First-principles data

HSE06 on r2SCAN geometries gives the recoil ejection of AlF3 from the surface of fluorinated α-Al₂O₃(11̄02) with 8.2 terminal F and 8.2 bridging F per nm² (collective kick of the AlF₃ unit (shared ligands in) along the surface normal, outward, 3 Al–O and 4 F–Al bonds to the surface, Al at −1.57 Å relative to the highest atom, 1.22 nm² cell, 0 K) (remark: not checked against measurements) a frozen-atom removal energy (to take neutral AlF3 far away with every atom frozen) of 10.85 eV.